LAK on r2SCAN geometries run on GaSb (F-43m) with S on 3.12% of the Sb sites (5.5×10²⁰ cm⁻³), periodic array of neutral dopants, at the undoped r2SCAN+rVV10 lattice, no spin-orbit coupling (remark: the same calculation in HSE06 missed its lab check) finished: theoretical dopant-induced band-gap change ΔEg between host-derived band edges = -0.095 eV
PBEsol run on SiO2 (amorphous, surface OH: 4.1 nm⁻²), band of the rock of CH3 bonded to N (mixed with the rock of CH3 bonded to C; the lower in wavenumber of 2 such; 3 modes per cell) at the reacting site before the step O-H* + (O)2Hf(NEtMe)2* → (O)3Hf(NEtMe)* + HNEtMe (earlier: Hf(NEtMe)4 binds at O-H and loses NEtMe as HNEtMe, then the grafted group loses NEtMe as HNEtMe to another O-H), computational cell 1.5 nm² in area (remark: not checked against measurements; one small patch, and a learned potential made the glass) finished: IR intensity per cell from the dynamic dipole normal to the surface = 5.3 km/mol